First-principles data

[r2SCAN] orthorhombic ScNiAl2 (space group Cmcm), (010) surface plane, no spin: surface energy = 1.63 J/m2
[r2SCAN+rVV10] monoclinic KNaLiBiO4 (space group P2/c): net moment = 0.00 μB/atom
[r2SCAN+D4] orthorhombic GaAl2Te3 (space group Cmc21): exfoliation energy = 11.5 meV/Å², exfoliation energy without the dispersion term = 2.8 meV/Å²
[r2SCAN] trigonal CsHf11Bi3 (space group P-3m1): net moment = 0.00 μB/atom
[r2SCAN+rVV10] monoclinic NaBi3O3SICl (space group P21/m): mean surface energy of the equilibrium shape = 0.27 J/m², share of the equilibrium shape on its main form of face = 68 %, flatness of the equilibrium shape = 4.03, elongation of the equilibrium shape = 1.08, sphericity of the equilibrium shape = 0.66, formation energy of a 5 nm particle = -1.229 eV per atom
[r2SCAN] CoRuAlSi (space group Pmma): density = 7.54 g/cm³, energy above competing phases = 23 meV/atom, cohesive energy = 5.44 eV/atom, states at Fermi level = 0.22 per eV per atom
[r2SCAN] hexagonal TiTaN2 (space group P-6m2): volume = 10.3 Å³/atom
[PBEsol] cubic HfZn (space group Pm-3m), (111) surface plane: surface energy = 2.13 J/m2
[DD-r2SCANH with spin-orbit coupling] tetragonal Li2Cd3SnP4 (space group I-42m): computed band gap = 1.13 eV
[r2SCAN] cubic LiFeIr2 (space group Fm-3m), (331) surface plane: surface energy = 2.29 J/m2
[r2SCAN+rVV10] rhombohedral Ti4S9 (space group R-3m): net moment = 0.00 μB/atom
[r2SCAN] triclinic Hf9N10H2 (space group P-1): volume = 11.0 Å³/atom